r2SCAN+rVV10 gives PuI$_{2}$F in R3m an unsigned on-site spin magnetic moment (Pu, w/ SOC) of 4.33 μ_B and a total spin moment M$_{spin}$ with spin–orbit coupling (SOC) of 4.85 μB per formula unit.
r2SCAN shifted to the HSE06 gap + SOC gives CsPbBiI$_{6}$ in P312 a computed absorption edge offset above E$_{g}$ of 0.13 eV, an absorption threshold for vertical transitions at α = 10 μm⁻¹ of 2.57 eV, an absorption coefficient at 589 nm from direct transitions of 0.00 per μm and an ideal solar cell efficiency for a 0.5 μm thick absorber with direct absorption only of 14.9 %.
r2SCAN+rVV10 gives Rb$_{2}$MgGeBr$_{6}$ in Fm$\bar{3}$m a ΔE(VB1–VB2) of 0.49 eV.
r²SCAN predicts that Gd$_{3}$(BO$_{3}$)$_{2}$F$_{3}$ in C2/c has a 2p-projected electron count per O site in the occupied bands of 4.9, an O 2p-band center vs. VBM (occupied states) of -2.52 eV, a 2p-projected electron count per F site in the occupied bands of 5.6 and a F 2p-band center vs. VBM (occupied states) of -3.21 eV.
r²SCAN predicts that Fe$_{3}$NiP$_{2}$ in Pmc2$_{1}$ has a 3d-projected electron count per Fe site in the occupied bands of 6.9, a Fe 3d-band center vs. E$_{F}$ (occupied states) of -2.34 eV, a 3d-projected electron count per Ni site in the occupied bands of 8.8, a Ni 3d-band center vs. E$_{F}$ (occupied states) of -2.20 eV, a 3p-projected electron count per P site in the occupied bands of 3.7 and a P 3p-band center vs. E$_{F}$ (occupied states) of -5.62 eV.
r²SCAN predicts that Pd5Pt4Ge4 in I4/m has an average QTAIM atomic volume of Pd of 16.1 Å3, an average QTAIM atomic volume of Pt of 17.3 Å3 and an average QTAIM atomic volume of Ge of 12.3 Å3.
r²SCAN gives Ta2NbZn in P4/mmm an interband contribution to ε$_{2}$ at 0.5 eV of 45, an interband contribution to ε$_{2}$ at 0.75 eV of 33, an interband contribution to ε$_{2}$ at 1 eV of 35, an interband contribution to ε$_{2}$ at 1.25 eV of 37, an interband contribution to ε$_{2}$ at 1.5 eV of 33 and an interband contribution to ε$_{2}$ at 2 eV of 26.
r²SCAN gives LaAu2As2 in Cmcm an average QTAIM atomic volume of La of 21.1 Å3, an average QTAIM atomic volume of Au of 19.1 Å3 and an average QTAIM atomic volume of As of 24.2 Å3.
r2SCAN+rVV10 gives C18H14Cl2CoN2 in P2/c a ΔH$_{f}$ of -0.09 eV/atom.
r2SCAN + SOC gives MgSb2H2F14 in Pnma a valence-band spin splitting of 0.00 meV, a valence-band linear Rashba/Dresselhaus spin-splitting coefficient of 0.00 eV Å, a conduction band spin-splitting energy of 0.00 meV and a SOC-induced spin-splitting parameter α (conduction band) of 0.00 eV Å.
r2SCAN+rVV10 predicts that KBr$_{2}$F in P4/mmm has a conduction-band effective mass parallel to the ab plane of 2.3 m_0 and a m$_{e}$* along c of 0.16 m_0.
r2SCAN+U gives CdMn$_{2}$(P$_{2}$O$_{7}$)$_{2}$ in P$\bar{1}$ a 2p-projected electron count per O site in the occupied bands of 5.1 and an O 2p-band center vs. VBM (occupied states) of -3.50 eV.
r²SCAN predicts that La$_{5}$AuAl$_{19}$ in I4mm (remark: metallic, and in good metals electrons carry most of the heat) has a Pugh's ductility index (B/G) of 2.26, a longitudinal elastic wave velocity (v$_{l}$) of 5.26 km/s, a shear wave velocity of 2.78 km/s, a Debye velocity of 3.10 km/s, a characteristic Debye temperature Θ of 334 K and an amorphous limit of the lattice thermal conductivity of 0.79 W/mK.
r²SCAN predicts that PdCu$_{3}$Al$_{2}$ in Fddd (remark: metallic, and in good metals electrons carry most of the heat) has a Pugh's ductility index (B/G) of 3.99, a longitudinal elastic wave velocity (v$_{l}$) of 5.26 km/s, a shear wave velocity of 2.28 km/s, a Debye velocity of 2.57 km/s, a characteristic Debye temperature Θ of 327 K and an amorphous limit of the lattice thermal conductivity of 0.99 W/mK.
r²SCAN gives Rh$_{2}$SnBi in P2$_{1}$/c an average QTAIM atomic volume of Rh of 18.9 Å3, an average QTAIM atomic volume of Sn of 18.5 Å3 and an average QTAIM atomic volume of Bi of 21.9 Å3.
r2SCAN+U gives AcMnAsO$_{6}$ in P312 a conduction-band effective mass of 11.00 m_0.
r²SCAN gives Zr$_{2}$Co$_{3}$Si$_{4}$ in Cmce a ⟨q$_{Bader}$⟩(Zr) of 1.56 e, a ⟨q$_{Bader}$⟩(Co) of -0.74 e and a ⟨q$_{Bader}$⟩(Si) of -0.23 e.
r2SCAN shifted to the HSE06 gap + SOC gives Ca$_{4}$Bi$_{2}$O in P2$_{1}$/m a n (λ = 589 nm, E nearly ⊥ ab) of 3.53, a refractive index at 589 nm in a direction 8° from the a axis of 3.66 and a b-axis refractive index at 589 nm of 3.81.
r2SCAN+U predicts that CoMnCrO$_{4}$ in P4$_{1}$22 has a conduction-band effective mass of 0.77 m_0.
r²SCAN gives La$_{3}$IrGa$_{3}$Si$_{2}$ in P$\bar{6}$2m a bare Drude plasma energy of 2.62 eV, a minimum Drude plasma frequency over polarization directions of 2.29 eV, an energy of the lowest-lying plasmon of 13.87 eV, an α$_{s}$ (opaque sample) of 48 %, a luminous transmittance of a 10 nm thick film of 17 % and a width of the photon-energy range with hyperbolic dispersion of 0.02 eV.
r²SCAN predicts that Mg3ZnBi in P21/m has a Zn–Zn nearest-neighbor distance of 2.54 Å, a nearest-neighbour bond length d(Mg–Zn) of 2.64 Å and a nearest-neighbour bond length d(Mg–Bi) of 2.98 Å.
r2SCAN+rVV10 gives Ga$_{4}$Te$_{3}$ in Pnnm a conduction-band effective mass of 0.26 m_0.
r²SCAN gives Co$_{2}$VGe in P6$_{3}$/mmc an average QTAIM atomic volume of Co of 12.2 Å3, an average QTAIM atomic volume of V of 10.0 Å3 and an average QTAIM atomic volume of Ge of 14.3 Å3.
r2SCAN+U+rVV10 gives Rb$_{2}$NaMnBr$_{6}$ in Fm$\bar{3}$m a plasma frequency of 0.87 eV, a root-mean-square Fermi velocity of 1.31 ×10⁵ m/s, a resistivity–mean free path product (ρλ) of 109 ×10⁻¹⁶ Ω m² and a current spin polarization of 100 %.
r²SCAN gives SmPtF$_{7}$ in P2$_{1}$/c a ⟨q$_{Bader}$⟩(Sm) of 2.45 e, a ⟨q$_{Bader}$⟩(Pt) of 2.10 e and a ⟨q$_{Bader}$⟩(F) of -0.65 e.
r2SCAN+rVV10 predicts that Cs2CuAmCl6 in Fm-3m has a bare Drude plasma energy of 0.93 eV, an energy of the lowest-lying plasmon of 0.91 eV, a transparency window width above the plasmon energy of 3.07 eV, an α$_{s}$ (opaque sample) of 89 %, a luminous transmittance of a 10 nm thick film of 98 % and a mean imaginary part of the interband dielectric function from 800 to 2500 nm of 1.6.
r2SCAN+rVV10 predicts that NaCuI2Br6 in P-1 has a DOS at the Fermi level (SOC included) of 0.22 per eV per atom.
HSE predicts that C$_{10}$H$_{14}$AgNO$_{6}$S in P2$_{1}$ has a computed min. direct gap of 3.17 eV and a computed band gap with SOC of 3.16 eV.
r²SCAN gives YIrSi$_{3}$ in I4mm a plasma frequency of 4.17 eV, a root-mean-square Fermi velocity of 6.81 ×10⁵ m/s, a resistivity–mean free path product (ρλ) of 20.1 ×10⁻¹⁶ Ω m², a plasma frequency along the direction where it is lowest of 4.17 eV, a largest principal value of ω$_{p}$ of 4.18 eV and a product of resistivity and electron mean free path along the most favourable axis of 18.1 ×10⁻¹⁶ Ω m².
r²SCAN gives Tm$_{3}$FeSi$_{3}$ in C2/m a volume of 19.0 A^3/atom.
r2SCAN+U+rVV10 predicts that RbCuScBr$_{6}$ in P1 has a total magnetic moment per atom of 0.00 μB/atom.
r²SCAN gives CaLaNiRh in Amm2 a R(450 nm) of 54 %, a R(550 nm) of 53 %, a R(633 nm) of 53 % and a R(650 nm) of 53 %.